InScGaAlS6 in R3 by SevenNet-0 (machine-learned potential) → formation energy -1.0 eV/atom
NaLi<sub>2</sub>F<sub>3</sub> in P2/m, No. 10, +1% biaxial strain in the (010) plane by PBE → electron effective mass 0.72 m_e
Sr<sub>2</sub>CaCl<sub>6</sub> in I4/mmm, No. 139, on the lattice of Ba2CaCl6 by PBE → mean distance to the nearest neighbour 2.826 Å, mean distance from the Sr site to its 4 nearest neighbours 3.007 Å
Pt<sub>2</sub>Ni<sub>3</sub>Cu<sub>5</sub> in C2/m, No. 12, -3% uniaxial strain along [100] by EAM (force field) → volume 11 Å³/atom
AlBSb2 in C2/m by rVV10 → density of states within about 0.2 eV of the Fermi level 0.118 states/eV per atom
BaSrHfSnO<sub>6</sub> in F-43m, No. 216 by PBEsol → calculated band gap 4.0 eV
TiF<sub>3</sub>, two-dimensional crystal, -2% biaxial strain in its plane by HSEsol (remark: doubtful: this k-mesh is coarse for a metal) → ionization potential 6.7 eV
CdHgBr<sub>4</sub>, two-dimensional crystal by PBEsol → formation energy -0.8 eV/atom